- aqueous [MoO(C2H6O7P2)(OH)(H2O)2], octahedral, doublet, ligand bound by 2 phosphoryl O, protonated at alcohol O and phosphoryl O ×2; ligand, in any protonation state: 1-hydroxyethane-1,1-diphosphonate: B3LYP-D4/C-PCM with 12 explicit outer waters average distance from molybdenum to the bound phosphoryl oxygen 2.175 Å, d_avg(Mo=O) 1.674 Å, average Mo–OH bond length 1.958 Å, mean Mo–O(H2O) bond length 2.074 Å, no. of H-bonds donated to outer H₂O 4, number of H-bonds accepted by the solute from the outer waters 5